Calculated properties

the reaction Ni(CO)4* → Ni(CO)3* + CO* on Al/Ni-terminated NiAl(110) precovered with 2.1 C2H5 per nm² (0.94 nm² cell) was studied in optB88-vdW//rev-vdW-DF2 (remark: the same calculation in rev-vdW-DF2 missed its lab check on clean surfaces' barriers; the clean surface was searched harder than the layer; no saddle was found on the path; the clean surface's value is doubtful), where its shift in the gas-referenced energy maximum of the proposed path relative to the clean surface equals 0.20 eV.